Computed values

With r2SCAN+rVV10, against HSE06's band edges, we obtain for iodine-site tellurium (Te_I) in Br2Ge3I4 in Fdd2, no. 43 a dopant acceptor ionization energy EA − EV of 0.47 eV and a depth ΔE of the deepest defect level from the closer of Ec and Ev of 0.47 eV.
With r2SCAN, against HSE06's band edges, we obtain for Se on Br's site in Li2MgCdTe2Br2 in Pmc21 a dopant acceptor ionization energy EA − EV of 0.44 eV and a depth ΔE of the deepest defect level from the closer of Ec and Ev of 0.44 eV.